Formula, Case, Functional, Remark, "Log10 of an upper bound on the rate constant in cm³ molecule⁻¹ s⁻¹ (100 °C, high-pressure limit)", "Log10 of an upper bound on the rate constant in cm³ molecule⁻¹ s⁻¹ (200 °C, high-pressure limit)", "Log10 of an upper bound on the rate constant in cm³ molecule⁻¹ s⁻¹ (300 °C, high-pressure limit)", "Log10 of an upper bound on the rate constant in cm³ molecule⁻¹ s⁻¹ (400 °C, high-pressure limit)"
gas-phase abstraction Nb((CH3)3CN)(N(CH3)2)3 + OH → Nb((CH3)3CN)(CH3NCH2)(N(CH3)2)2 + H2O, -, collision theory for hard spheres 5 Å across, "not checked against measurements; no saddle was found, and the real rate may be far lower", -9.3, -9.2, -9.2, -9.1
gas-phase abstraction Si(CH3)3(N(CH3)2) + Br → Si(CH2)(CH3)2(N(CH3)2) + HBr, -, collision-limit rate theory on PBE0-D3(BJ)//ωB97X-D3(BJ), "no saddle was found, and the real rate may be far lower", -15.2, -13.6, -12.6, -11.8
ScBr3 + CH3CH2OH → Sc(CH3CH2O)Br2 + HBr (gas-phase protonolysis), -, collision-limit rate theory on PW6B95-D3(BJ)//ωB97X-D3(BJ), "the same calculation in ωB97M-V missed its lab check on rates; no saddle was found, and the real rate may be far lower; the pair may be trapped as a complex", -11.1, -10.8, -10.7, -10.5
Hf(NH2)2I2 + NH3 → Hf(NH2)3I + HI (gas-phase protonolysis), -, collision-limit rate theory on CCSD(T)//ωB97X-D3(BJ), "the same calculation in ωB97M-V missed its lab check on rates; no saddle was found, and the real rate may be far lower; a second search found a slower path, over a saddle", -20.7, -18.3, -16.6, -15.4
ScCl3 + CH3CH2OH → Sc(CH3CH2O)Cl2 + HCl (gas-phase protonolysis), -, collision-limit rate theory on r2SCAN-D4//ωB97X-D3(BJ), "the same calculation in ωB97M-V missed its lab check on rates; no saddle was found, and the real rate may be far lower; the pair may be trapped as a complex", -10.7, -10.5, -10.3, -10.2
gas-phase formation of MoH3Cl2 and BH2Cl from MoH2Cl3 and BH3 via ligand exchange, -, collision-limit rate theory on ωB97M-V//ωB97X-D3(BJ), "not checked against measurements; no saddle was found, and the real rate may be far lower; the pair may lose H2 instead", -9.4, -9.4, -9.3, -9.3
the gas-phase oxidative addition Ru(tmm)(CO)2 + SiHCl3 → RuH(SiCl3)(tmm)(CO)2, tmm: trimethylenemethane, collision theory for hard spheres 5 Å across, "not checked against measurements; no saddle was found, and the real rate may be far lower; may be far slower at low pressure", -9.6, -9.6, -9.5, -9.5
CoCl2 + CH3OH → Co(CH3O)Cl + HCl (gas-phase protonolysis), -, collision-limit rate theory on r2SCAN-D4//ωB97X-D3(BJ), "the same calculation in ωB97M-V missed its lab check on rates; no saddle was found, and the real rate may be far lower", -15.3, -13.8, -12.9, -12.2
the gas-phase ligand exchange TiH2F2 + AlH3 → TiH3F + AlH2F, -, collision-limit rate theory on CCSD(T)//ωB97X-D3(BJ), "not checked against measurements; no saddle was found, and the real rate may be far lower; the pair may be trapped as a complex", -15.1, -13.7, -12.8, -12.2
the gas-phase ligand exchange HfH2I2 + BH3 → HfH3I + BH2I, -, collision-limit rate theory on CCSD(T)//ωB97X-D3(BJ), "not checked against measurements; no saddle was found, and the real rate may be far lower; one step's saddle wasn't found in DFT; the pair may be trapped as a complex", -27.6, -23.6, -20.9, -19.0
Hf(NH2)2Cl2 + NH3 → Hf(NH2)3Cl + HCl (gas-phase protonolysis), -, collision-limit rate theory on ωB97M-V//ωB97X-D3(BJ), "this method missed its lab check on rates; no saddle was found, and the real rate may be far lower", -22.6, -19.7, -17.8, -16.5
ScBr2F + HF → ScBrF2 + HBr (gas-phase protonolysis), -, collision-limit rate theory on PBE0-D3(BJ)//ωB97X-D3(BJ), "the same calculation in ωB97M-V missed its lab check on rates; no saddle was found, and the real rate may be far lower", -9.3, -9.2, -9.2, -9.2
gas-phase reaction between Ta(CH3)3Cl2 and SiCl2 yielding the insertion product Ta(SiCl3)(CH3)3Cl, -, collision-limit rate theory on CCSD(T)//ωB97X-D3(BJ), "the same calculation in ωB97M-V missed its lab check on rates; no saddle was found, and the real rate may be far lower; may be far slower at low pressure", -9.6, -9.5, -9.5, -9.7